formula	case	theory	remark	change in formation energy at a hydrostatic volume change of -1.5% (charge +1, Fermi level at the valence band top) [meV]	change in formation energy at a hydrostatic volume change of +1.5% (charge +1, Fermi level at the valence band top) [meV]	change in formation energy at -2% biaxial strain in the (001) plane (charge +1, Fermi level at the valence band top) [meV]	change in formation energy at +2% biaxial strain in the (001) plane (charge +1, Fermi level at the valence band top) [meV]	change in formation energy at -1% strain under uniaxial stress along [100] in the most favourable orientation (charge +1, Fermi level at the valence band top) [meV]	change in formation energy at +1% strain under uniaxial stress along [100] in the most favourable orientation (charge +1, Fermi level at the valence band top) [meV]
w-aluminum nitride	Ca-Zr pair (Ca_Al–Zr_Al), most favourable atomic arrangement for each defect charge	DFT-HSE06	not checked against measurements	401	-392	814	-844	128	-170